DFT-PBEsol run on ordered In₀.₂Ga₀.₄Al₀.₄N (No. 44) finished: low-frequency dielectric constant = 10.2
r2SCAN+D3(BJ)-ATM run on ordered Mg₀.₅Cd₀.₅SiP₂ (No. 82) finished: low-frequency dielectric constant = 10.9